DFT results

crystal  system  theory  remark  result
CH3C(C)CH* → CH3CC* + CH* on W(110)  -  harmonic transition-state theory on rev-vdW-DF2  this method missed its lab check on barriers  200 °C forward rate constant, log10(k/s⁻¹) 8.7; 300 °C forward rate constant, log10(k/s⁻¹) 9.4; 400 °C forward rate constant, log10(k/s⁻¹) 9.9; log10 of the backward rate constant in site⁻¹ s⁻¹ at 300 °C and unit coverages -1.7
reaction Ir(acac)(CO)* → Ir(acac)* + CO* on Ir(111)  acac: acetylacetonate  harmonic transition-state theory on rev-vdW-DF2  this method missed its lab check on barriers  200 °C forward rate constant, log10(k/s⁻¹) 8.6; 300 °C forward rate constant, log10(k/s⁻¹) 9.2; 400 °C forward rate constant, log10(k/s⁻¹) 9.6; log10 of the backward rate constant in site⁻¹ s⁻¹ at 300 °C and unit coverages 9.5
reaction Ti(N(CH3)2)3(Cp)* → Ti(cyclo[CCHCHCHCH])(N(CH3)2)3* + H* on Al-terminated γ-TiAl(110)  -  harmonic transition-state theory on rev-vdW-DF2  this method missed its lab check on barriers  200 °C forward rate constant, log10(k/s⁻¹) 2.3; 300 °C forward rate constant, log10(k/s⁻¹) 4.1; 400 °C forward rate constant, log10(k/s⁻¹) 5.3; log10 of the backward rate constant in site⁻¹ s⁻¹ at 300 °C and unit coverages -0.9; log10 of the reactive uptake coefficient per gas-surface collision at T = 300 °C -7.7
the reaction WO2F2* → WOF2* + O* on Si-terminated tetragonal WSi2(112)  -  harmonic transition-state theory on optB88-vdW//rev-vdW-DF2  the same calculation in rev-vdW-DF2 missed its lab check on barriers  200 °C forward rate constant, log10(k/s⁻¹) 0.3; 300 °C forward rate constant, log10(k/s⁻¹) 2.4; 400 °C forward rate constant, log10(k/s⁻¹) 3.9; log10 of the reactive uptake coefficient per gas-surface collision at T = 300 °C 0.0
the reaction Ta(NH2)I2* + H* → Ta(NH2)I* + HI* on N-terminated ε-TaN(10-11)  -  harmonic transition-state theory on r2SCAN+rVV10//rev-vdW-DF2  the same calculation in rev-vdW-DF2 missed its lab check on barriers; a much lower path may exist; no saddle, and the path may rise further  200 °C forward rate constant per site at unit coverages, log10(k/s⁻¹) -18.5; 300 °C forward rate constant per site at unit coverages, log10(k/s⁻¹) -13.0; 400 °C forward rate constant per site at unit coverages, log10(k/s⁻¹) -9.1; log10 of the backward rate constant in site⁻¹ s⁻¹ at 300 °C and unit coverages 4.7
the reaction CuH* → Cu* + H* on Cu(111)  -  harmonic transition-state theory on r2SCAN+rVV10//rev-vdW-DF2  the same calculation in rev-vdW-DF2 missed its lab check on barriers  200 °C forward rate constant, log10(k/s⁻¹) 11.8; 300 °C forward rate constant, log10(k/s⁻¹) 11.9; 400 °C forward rate constant, log10(k/s⁻¹) 11.9; log10 of the backward rate constant in site⁻¹ s⁻¹ at 300 °C and unit coverages 10.5
the reaction Rh(CH2CHCHCH2)(Cp)* → Rh(CH2CHCHCH2)* + (Cp)* on Rh(211)  -  harmonic transition-state theory on RPBE//rev-vdW-DF2  no saddle, and the path may rise further  200 °C forward rate constant, log10(k/s⁻¹) 12.4; 300 °C forward rate constant, log10(k/s⁻¹) 12.5; 400 °C forward rate constant, log10(k/s⁻¹) 12.6; log10 of the backward rate constant in site⁻¹ s⁻¹ at 300 °C and unit coverages -0.4; log10 of the reactive uptake coefficient per gas-surface collision at T = 300 °C 0.0
decomposition of H2* to 2 H* on Al-terminated RuAl(100)  -  harmonic transition-state theory on rev-vdW-DF2  this method missed its lab check on barriers  200 °C forward rate constant, log10(k/s⁻¹) 1.5; 300 °C forward rate constant, log10(k/s⁻¹) 2.9; 400 °C forward rate constant, log10(k/s⁻¹) 3.9; log10 of the backward rate constant in site⁻¹ s⁻¹ at 300 °C and unit coverages 2.8; log10 of the reactive uptake coefficient per gas-surface collision at T = 300 °C -8.8
reaction CH3C* → CH3* + C* on Si-terminated HfSi(210) (axes b < c < a)  -  harmonic transition-state theory on optB88-vdW//rev-vdW-DF2  the same calculation in rev-vdW-DF2 missed its lab check on barriers  200 °C forward rate constant, log10(k/s⁻¹) -6.4; 300 °C forward rate constant, log10(k/s⁻¹) -2.9; 400 °C forward rate constant, log10(k/s⁻¹) -0.5
cleavage of chlorine from surface-bound Ta(CH3)3Cl2, with Ta(CH3)3Cl and Cl both staying adsorbed, on TaSi2(10-12) terminated by silicon  -  harmonic transition-state theory on optB88-vdW//rev-vdW-DF2  the same calculation in rev-vdW-DF2 missed its lab check on barriers  200 °C forward rate constant, log10(k/s⁻¹) 10.5; 300 °C forward rate constant, log10(k/s⁻¹) 10.9; 400 °C forward rate constant, log10(k/s⁻¹) 11.3; log10 of the backward rate constant in site⁻¹ s⁻¹ at 300 °C and unit coverages 7.6; log10 of the reactive uptake coefficient per gas-surface collision at T = 300 °C -1.8
step H2O* + Cl* → HCl* + OH* on the Si-terminated (112) facet of the tetragonal phase of MoSi2  -  harmonic transition-state theory on optB88-vdW//rev-vdW-DF2  the same calculation in rev-vdW-DF2 missed its lab check on barriers; a lower minimum lies just before the saddle  200 °C forward rate constant per site at unit coverages, log10(k/s⁻¹) 10.5; 300 °C forward rate constant per site at unit coverages, log10(k/s⁻¹) 10.7; 400 °C forward rate constant per site at unit coverages, log10(k/s⁻¹) 10.8
the reaction Ir(C2H5)F5* → Ir(C2H4)F5* + H* on Al/Ir-terminated IrAl(110)  -  harmonic transition-state theory on rev-vdW-DF2  this method missed its lab check on barriers; the path may rise further; only an estimate, as no saddle converged; further bonds break past the saddle  200 °C forward rate constant, log10(k/s⁻¹) 11.2; 300 °C forward rate constant, log10(k/s⁻¹) 11.2; 400 °C forward rate constant, log10(k/s⁻¹) 11.2; log10 of the backward rate constant in site⁻¹ s⁻¹ at 300 °C and unit coverages 5.3
elementary step CHCN* + * → CH* + CN* on Si-terminated NiSi2(111)  -  harmonic transition-state theory on rev-vdW-DF2  this method missed its lab check on barriers  200 °C forward rate constant, log10(k/s⁻¹) -5.9; 300 °C forward rate constant, log10(k/s⁻¹) -2.6; 400 °C forward rate constant, log10(k/s⁻¹) -0.3; log10 of the backward rate constant in site⁻¹ s⁻¹ at 300 °C and unit coverages 3.8
decomposition of chemisorbed or physisorbed CO2 to surface-bound CO and O on Al/Sc-terminated Al3Sc(111)  -  harmonic transition-state theory on r2SCAN+rVV10//rev-vdW-DF2  the same calculation in rev-vdW-DF2 missed its lab check on barriers  200 °C forward rate constant, log10(k/s⁻¹) 10.3; 300 °C forward rate constant, log10(k/s⁻¹) 11.0; 400 °C forward rate constant, log10(k/s⁻¹) 11.5; log10 of the backward rate constant in site⁻¹ s⁻¹ at 300 °C and unit coverages -2.7; log10 of the reactive uptake coefficient per gas-surface collision at T = 300 °C 0.0
reaction Ru(CH3)Cp(CO)* → RuCp(CO)* + CH3* on Ru(0001)  -  harmonic transition-state theory on rev-vdW-DF2  this method missed its lab check on barriers  200 °C forward rate constant, log10(k/s⁻¹) 12.8; 300 °C forward rate constant, log10(k/s⁻¹) 12.8; 400 °C forward rate constant, log10(k/s⁻¹) 12.9; log10 of the backward rate constant in site⁻¹ s⁻¹ at 300 °C and unit coverages 5.1
PtI* → Pt* + I* on the Si-terminated PtSi(011) surface (b < a < c setting)  -  harmonic transition-state theory on optB88-vdW//rev-vdW-DF2  the same calculation in rev-vdW-DF2 missed its lab check on barriers  200 °C forward rate constant, log10(k/s⁻¹) 9.7; 300 °C forward rate constant, log10(k/s⁻¹) 10.1; 400 °C forward rate constant, log10(k/s⁻¹) 10.5; log10 of the backward rate constant in site⁻¹ s⁻¹ at 300 °C and unit coverages 11.6
*NbF5 + *SiCl3 → *NbF4 + *SiCl3F on Si-terminated NbSi2(10-12)  -  harmonic transition-state theory on RPBE//rev-vdW-DF2  further bonds break past the saddle  200 °C forward rate constant per site at unit coverages, log10(k/s⁻¹) 10.6; 300 °C forward rate constant per site at unit coverages, log10(k/s⁻¹) 11.0; 400 °C forward rate constant per site at unit coverages, log10(k/s⁻¹) 11.4; log10 of the backward rate constant in site⁻¹ s⁻¹ at 300 °C and unit coverages 0.5
dissociation step *CHC → *CH + *C on the (111) facet of Mo  -  harmonic transition-state theory on rev-vdW-DF2  this method missed its lab check on barriers  200 °C forward rate constant, log10(k/s⁻¹) -1.1; 300 °C forward rate constant, log10(k/s⁻¹) 1.5; 400 °C forward rate constant, log10(k/s⁻¹) 3.2; log10 of the backward rate constant in site⁻¹ s⁻¹ at 300 °C and unit coverages 4.9
decomposition of chemisorbed or physisorbed CH3N(CH)CH3 to surface-bound CH3N(C)CH3 and H on Al/Co-terminated CoAl(110)  -  harmonic transition-state theory on r2SCAN+rVV10//rev-vdW-DF2  the same calculation in rev-vdW-DF2 missed its lab check on barriers; the saddle is mainly another motion than the bond's breaking; the slab's lower magnetic state isn't used  200 °C forward rate constant, log10(k/s⁻¹) 12.7; 300 °C forward rate constant, log10(k/s⁻¹) 12.8; 400 °C forward rate constant, log10(k/s⁻¹) 12.8; log10 of the backward rate constant in site⁻¹ s⁻¹ at 300 °C and unit coverages -1.6
elementary reaction SiO* → O* + Si* on the Si-terminated (011) surface of IrSi in the b < a < c axis setting  -  harmonic transition-state theory on r2SCAN+rVV10//rev-vdW-DF2  the same calculation in rev-vdW-DF2 missed its lab check on barriers  200 °C forward rate constant, log10(k/s⁻¹) -4.3; 300 °C forward rate constant, log10(k/s⁻¹) -1.3; 400 °C forward rate constant, log10(k/s⁻¹) 0.8; log10 of the backward rate constant in site⁻¹ s⁻¹ at 300 °C and unit coverages 10.4; log10 of the reactive uptake coefficient per gas-surface collision at T = 300 °C 0.0
reaction Mo((CH3)3CN)2(N(CH3)2)2* → Mo((CH3)3CN)2(N(CH3)2)* + N(CH3)2* on Si-terminated Mo3Si(110)  -  harmonic transition-state theory on rev-vdW-DF2  this method missed its lab check on barriers; the barrier may be far too high, as the path may not begin at the reactant's lowest pose  200 °C forward rate constant, log10(k/s⁻¹) 5.7; 300 °C forward rate constant, log10(k/s⁻¹) 7.1; 400 °C forward rate constant, log10(k/s⁻¹) 8.0; log10 of the backward rate constant in site⁻¹ s⁻¹ at 300 °C and unit coverages -1.1; log10 of the reactive uptake coefficient per gas-surface collision at T = 300 °C 0.0
decomposition of chemisorbed or physisorbed SiH3I to surface-bound SiH3 and I on Si/Ti-terminated Ti5Si3(0001)  -  harmonic transition-state theory on optB88-vdW//rev-vdW-DF2  the same calculation in rev-vdW-DF2 missed its lab check on barriers; the program warned about an electronic state; an adsorbate has partly split; it probably has a faster way to split  200 °C forward rate constant, log10(k/s⁻¹) 7.7; 300 °C forward rate constant, log10(k/s⁻¹) 8.5; 400 °C forward rate constant, log10(k/s⁻¹) 9.0
splitting of molecularly adsorbed N2 into 2 N adatoms on Co/Si-terminated CoSi2(110)  -  harmonic transition-state theory on optB88-vdW//rev-vdW-DF2  the same calculation in rev-vdW-DF2 missed its lab check on barriers; a much lower path may exist  200 °C forward rate constant, log10(k/s⁻¹) -7.1; 300 °C forward rate constant, log10(k/s⁻¹) -3.8; 400 °C forward rate constant, log10(k/s⁻¹) -1.5; log10 of the backward rate constant in site⁻¹ s⁻¹ at 300 °C and unit coverages -4.4; log10 of the reactive uptake coefficient per gas-surface collision at T = 300 °C -13.7
the reaction MoCp(NH)* → Mo(Cp)* + NH* on Mo/N-terminated β-Mo2N(001)  -  harmonic transition-state theory on optB88-vdW//rev-vdW-DF2  the same calculation in rev-vdW-DF2 missed its lab check on barriers  200 °C forward rate constant, log10(k/s⁻¹) 2.6; 300 °C forward rate constant, log10(k/s⁻¹) 4.5; 400 °C forward rate constant, log10(k/s⁻¹) 5.9; log10 of the backward rate constant in site⁻¹ s⁻¹ at 300 °C and unit coverages 8.4